Computed values

HSE06 gives Hf$_{3}$O$_{12}$SnSr$_{4}$ (space group #2) a calculated fundamental gap including spin–orbit effects of 5.93 eV.
r2SCAN predicts that IrPd$_{2}$V (space group #38) has a distance between the nearest vanadium and iridium atoms of 2.67 Å, a distance between the nearest vanadium and palladium atoms of 2.67 Å, a distance between the nearest iridium and palladium atoms of 2.69 Å and a shortest Pd–Pd distance of 2.69 Å.
r2SCAN gives Y6MgAl5 (space group Cmmm) a mean Bader atomic volume of yttrium of 18.3 Å^3, a mean Bader atomic volume of magnesium of 12.2 Å^3 and a mean Bader atomic volume of aluminum of 32.9 Å^3.
r2SCAN predicts that Pt$_{4}$TaZr (space group #12) has a calculated fundamental gap including spin–orbit effects of 0.00 eV.
r2SCAN gives As$_{2}$Si$_{2}$TaZr (space group #99) an unscreened Drude plasma energy of 3.77 eV, an unscreened plasma energy (minimum over polarisation directions) of 2.08 eV, a lowest plasmon excitation energy of 19.60 eV, a solar absorptivity of the opaque material of 51 %, a light transmittance τ$_{v}$ of a 10 nm layer of 24 % and a hyperbolic bandwidth of 0.00 eV.
r2SCAN gives AuPt$_{6}$Sn (space group #123) an interband ε$_{2}$ at 3 eV of 14 and an interband ε$_{2}$ at 5 eV of 6.1.
r2SCAN predicts that Al$_{3}$Ca$_{4}$Cu$_{2}$ (space group #12) has a formation energy of -0.2 eV/atom.
r2SCAN predicts that HfO$_{6}$PdSr$_{2}$ (space group #225) has a volume per atom of 13 Å^3/atom.
r2SCAN predicts that AlCuPdZr (space group #164) has a magnitude of C$_{Q}$(Pd) of 42.6 MHz, a highest nuclear quadrupole resonance frequency of palladium of 12.8 MHz, a copper electric field gradient (V$_{zz}$) of -0.86 ×10²¹ V/m², a Cu-site field-gradient asymmetry parameter of 0.00, a magnitude of C$_{Q}$(Cu) of 4.57 MHz and a highest nuclear quadrupole resonance frequency of copper of 2.28 MHz.
r2SCAN+rVV10 predicts that AgClSe$_{2}$ (space group #14) has an average net Bader charge per Ag atom of 0.49 e, an average net Bader charge per Se atom of 0.06 e and an average net Bader charge per Cl atom of -0.60 e.
HSE06 predicts that AuITe (space group #14) has a calculated E$_{g}$ (direct) of 1.45 eV, a calculated fundamental gap including spin–orbit effects of 1.15 eV and a calculated smallest direct gap including spin–orbit coupling (SOC) of 1.30 eV. Experiment gives AuITe (P21/c) an optical gap of 0.9 eV (approximate value, spectral reflectance).
r2SCAN gives CaSi$_{2}$Y$_{2}$ (space group #127) a modulus of rigidity of 51.8 GPa, an E of 124 GPa, a Poisson's ratio (μ) of 0.20, a crystal density of 3.76 g/cm^3, a bulk modulus of 69.5 GPa and a universal elastic anisotropy (A$_{U}$) of 0.16.
r2SCAN predicts that GeMgZn (space group #62) has a free-carrier plasma frequency of 3.03 eV, an RMS Fermi velocity of 5.72 ×10⁵ m/s, a ρλ of 33.6 ×10⁻¹⁶ Ω m², a ħω_p,min of 2.78 eV, a maximum plasma frequency of 3.43 eV and a product of bulk resistivity and mean free path (ρ$_{0λ}$) along the optimal axis of 28.8 ×10⁻¹⁶ Ω m².
r2SCAN predicts that FeLa$_{6}$Pd$_{2}$ (space group #14) has a La 5d projected DOS at the Fermi level (states/eV per La atom) of 1.04, a La 4f projected DOS at the Fermi level (states/eV per La atom) of 0.10, a Fe 3d projected DOS at the Fermi level (states/eV per Fe atom) of 0.44 and a Pd 4d projected DOS at the Fermi level (states/eV per Pd atom) of 0.098.
r2SCAN gives Al$_{2}$NRhTi$_{3}$ (space group #227) a lightness (L*) of 75, a CIELAB a* of 4, a CIELAB b* of 4 and a CIE 1976 a,b chroma of 5.
HSE06 predicts that CdClI (space group #11) has a calculated E$_{gap}$ of 3.5 eV.
r2SCAN gives InO$_{19}$Ta$_{7}$ (space group #188) an O 2p electron count per atom (filled states) of 4.9 and a centroid of the occupied O 2p PDOS (E$_{VBM}$ = 0) of -2.46 eV.
r2SCAN+rVV10 predicts that C$_{5}$H$_{9}$ClI$_{5}$N$_{5}$O (space group #2) has a distance between the nearest hydrogen and oxygen atoms of 0.97 Å, a distance between the nearest hydrogen and nitrogen atoms of 1.02 Å, a distance between the nearest carbon and hydrogen atoms of 1.08 Å, a distance between the nearest carbon and nitrogen atoms of 1.31 Å, a distance between the nearest hydrogen and chlorine atoms of 1.98 Å and a shortest I–I distance of 2.80 Å.
r2SCAN + SOC gives zinc metasilicate ilmenite a valence-band spin splitting of 0.00 meV, a linear-in-k valence-band spin-splitting parameter of 0.00 eV Å, a spin-splitting energy ΔE (CB) of 0.00 meV and a spin-splitting coefficient α$_{CB}$ of 0.00 eV Å.
r2SCAN+U gives F$_{3}$ORbV (space group #55) a density of states effective mass for electrons of 22 m₀, a conduction band effective density of states N$_{c}$ at 300 K of 2.5e+21 per cm³, an E(next same-spin CB) − E(lowest CB) of 0.00 eV, a m*$_{DOS}$,h of 34 m₀, an effective density of states for holes at T = 300 K of 5.1e+21 per cm³ and a ΔE to next VB (same spin) of 0.00 eV.
r2SCAN+U predicts that NiFeO3 (space group R3) has a modulus of rigidity of 91.7 GPa, an E of 237 GPa, a Poisson's ratio (μ) of 0.29, a crystal density of 5.57 g/cm^3, a bulk modulus of 187 GPa and a universal elastic anisotropy (A$_{U}$) of 0.04.
r2SCAN predicts that Al$_{2}$MoO$_{9}$Sr$_{3}$ (space group #164) has a pressure coefficient of the band gap dE_g/dP of -6.2 meV/GPa, a calculated ∂E$_{g}$/∂(ln V) of 1.09 eV, a calculated slope of the minimum direct gap vs. ln(V/V$_{0}$) of 1.07 eV and a bulk modulus of 175 GPa.
r2SCAN gives Mn$_{4}$TaV (space group #216) a shortest Mn–Mn distance of 2.41 Å, a distance between the nearest tantalum and manganese atoms of 2.85 Å and a distance between the nearest vanadium and manganese atoms of 2.85 Å.
r2SCAN predicts that Li5SbO4 (space group P21/m) has a distance between the nearest lithium and oxygen atoms of 1.87 Å and a distance between the nearest antimony and oxygen atoms of 1.95 Å.
r2SCAN predicts that BaCaGe4 (space group Immm) has a g(E$_{F}$) of 0.37 per eV per atom.
r2SCAN gives C$_{3}$CaK$_{4}$N$_{6}$ (space group #229) a mean Bader atomic volume of potassium of 18.3 Å^3, a mean Bader atomic volume of calcium of 12.9 Å^3, a mean Bader atomic volume of carbon of 8.0 Å^3 and a mean Bader atomic volume of nitrogen of 18.7 Å^3.
r2SCAN+rVV10 predicts that Bi$_{3}$CaPd$_{4}$Sr$_{2}$ (space group #115) has a resistivity × MFP, worst axis of 44.0 ×10⁻¹⁶ Ω m².
r2SCAN predicts that La2Ni3PtSn4 (space group P-4m2) has a Pt 5d electron count per atom (filled states) of 9.0, an occupied Pt 5d band centre relative to E$_{F}$ of -3.49 eV, a Sn 5s electron count per atom (filled states) of 1.4, an occupied Sn 5s band centre relative to E$_{F}$ of -7.76 eV, a Sn 5p electron count per atom (filled states) of 2.8 and an occupied Sn 5p band centre relative to E$_{F}$ of -2.98 eV.
r2SCAN predicts that AuLa$_{2}$Ru (space group #123) has a real relative permittivity (n² − k²) at 633 nm of 3.6 and an imaginary part of the dielectric constant at a wavelength of 633 nm of 23.
r2SCAN predicts that MoPt$_{2}$Ta (space group #139) has a calculated fundamental gap including spin–orbit effects of 0.00 eV.
r2SCAN predicts that Cu$_{4}$GaSi$_{3}$Th$_{2}$ (space group #115) has a reflectivity (450 nm) of 51 %, a reflectivity (550 nm) of 54 %, a reflectivity (633 nm) of 53 % and a reflectivity (650 nm) of 52 %.
r2SCAN gives MnW$_{7}$ (space group #166) a manganese electric field gradient (V$_{zz}$) of 1.01 ×10²¹ V/m², a Mn-site field-gradient asymmetry parameter of 0.00, a magnitude of C$_{Q}$(Mn) of 8.03 MHz and a highest nuclear quadrupole resonance frequency of manganese of 2.41 MHz.